Simulation summary

We ran DFT (PBEsol) on the (110) surface of Ti2CN (P4/mmm) (8.5 Å film) and found that its mean density of states in a window of roughly ±0.2 eV centred on EF is 0.260 states/eV per atom.
When a (110) film of CoSi2 (about 8 Å thick, with Cu for the outermost Si) is calculated with BLYP, the mean density of states in a window of roughly ±0.2 eV centred on EF is 0.757 states/eV per atom, the spin polarisation in the vicinity of the Fermi level is -3.66 % and the maximum spin magnetic moment on a single atom is 0.133 μ_B.